- SrMgAg2Zn2 [P-3m1, No. 164], (11-20) surface, 9.0 Å slab: HSE06 (remark: doubtful: it includes the strain energy of another functional's geometry) surface energy γ 0.80 J m-2